With HSE06, we obtain for Na4Al3HSi3O12 (space group P-43n, #218) a computed band gap of 5.65 eV.
With r2SCANh, we obtain for Cu16ZnGa6ZrB8S32 (space group P1, #1) a volume of 16.4 Å³/atom.
With r²SCAN, we obtain for Ca2Mg2ThGe3O12 (space group I41/acd, #142) a bulk modulus of 137 GPa.
Calculations on H at an interstitial site (H(i)) in lithium molybdenum oxide (LiMoO2) (space group P-1, #2) with the study of a defect (r2SCAN, against HSE06's band edges) yield a defect's formation energy in mid-gap, under the growth that favours it of 2.53 eV.
Calculations on Hf2SiAs3 (space group P-4m2, #115) with r²SCAN yield a volume of 18.1 Å³/atom.
Calculations on Ir6In2PbB3 (space group P-62m) with r²SCAN (remark: with spin-orbit coupling) yield an energy above competing phases of 42 meV/atom.
With derived from HSE06, and from the study of doping limits (r2SCAN, against HSE06's band edges), we obtain for CuInSiS4 (space group I-4, #82) a span between the two doping limits of 1.61 eV.
With r²SCAN, we obtain for a neutral vacant Te site (Va(Te)) in IrOsSbTeSeS (space group Pc, #7) a change of the net moment by a vacancy of 0.00 μB.
Calculations on the (10-14) surface of TlMg6Zn7Te7Se7 (space group R3) with r²SCAN (remark: may be polar) yield a surface energy of 0.47 J/m2.
With r²SCAN, we obtain for lead tin oxide (Pb3SnO5) (space group Pmc21, #26) a binding energy of a hydrogen-like donor of 23.7 meV, an orbital radius of a hydrogen-like donor of 14.2 Å and a static permittivity that screens a point charge of 21.7.
With r²SCAN, we obtain for AgBe2AlS4 (space group I-4) an energy of formation of -1.00 eV/atom.
Calculations on lanthanum osmium germanide (LaOs2Ge2) (space group I4/mmm, #139) with r²SCAN yield a bulk modulus of 136 GPa.
Calculations on NbSeS (space group P-3m1, #164) with r2SCAN+rVV10 yield a density of 5.38 g/cm³, an energy above competing phases of 11 meV/atom, a cohesive energy of 5.30 eV/atom and a states at Fermi level of 0.39 per eV per atom.
Calculations on praseodymium nickel antimonide (PrNi2Sb2) (space group P4/nmm, #129) with r²SCAN yield a shear modulus of 33 GPa and a Young's modulus of 91 GPa.
With r²SCAN, we obtain for Fe12B4As3 (space group P42/mmc, #131) a shear modulus of 65 GPa and a Young's modulus of 169 GPa.
With r2SCAN+rVV10, we obtain for RbKCuTaSe4 (space group F222, #22) a computed band gap of 2.20 eV.
Calculations on strontium calcium antimonide (SrCaSb) (space group I4/mmm, #139) with r2SCAN+rVV10 yield an energy of formation of -1.12 eV/atom.
Calculations on the (010) surface of ordered Tl3CdBr1.5Cl3.5 (space group Cm, #8) with r2SCAN+rVV10 yield a surface energy of 0.27 J/m2.
Calculations on the (110) surface of intermetallic Pt5In3 (space group Cmmm, #65) with r²SCAN yield a work function of 4.66 eV.
With r2SCAN+rVV10, we obtain for CsRb2VSe3S (space group Pnma, #62) an energy of formation of -1.34 eV/atom.
With an optimally tuned hybrid (PBE-based, with a spin-orbit correction), we obtain for AgCu2AsS4 (space group I-4) a computed excess of the least direct gap over the band gap, by the optimally tuned hybrid of 0.00 eV.
With r2SCAN+U, we obtain for nickel vanadium oxide (Ni6VO8) (space group Fm-3m, #225) an energy of formation of -1.44 eV/atom.
With r2SCAN+rVV10, we obtain for CuAu-ordered CuAlSe2 (space group P-4m2) a net moment of 0.00 μB/atom.
Calculations on Mo3NH3 (space group P-3m1, #164) with r²SCAN yield a density of 8.19 g/cm³, an energy above competing phases of 163 meV/atom, a cohesive energy of 4.14 eV/atom and a states at Fermi level of 0.44 per eV per atom.